{"formula": "oxygen vacancy near the a-Al2O3/a-SiO2 interface", "case": "5.2 Å into the amorphous Al2O3 from interface 1, total charge 0, reaction: among the atoms of the O vacancy + H2, a step that breaks Al-O, Al-H, Al-H, Al-O, Al-H and Al-O and forms Al-O, Al-O, Al-O and Al-H", "xc": "r²SCAN", "remark": "one path at one site in one model; the products have a lower arrangement; the end differs between HSE06 and r2SCAN; not checked against measurements", "energy of the reaction-path end point relative to the neutral site and H2 at infinite separation [eV]": -0.80}
{"formula": "oxygen vacancy near the a-La2O3/a-HfO2 interface", "case": "0.5 Å into the amorphous La2O3 from interface 1, total charge 0, reaction: the O vacancy + H2 → 2 H on its cations", "xc": "r²SCAN+rVV10", "remark": "one path at one site in one model; the H2 is bound to the site; not checked against measurements", "energy of the reaction-path end point relative to the neutral site and H2 at infinite separation [eV]": -2.22}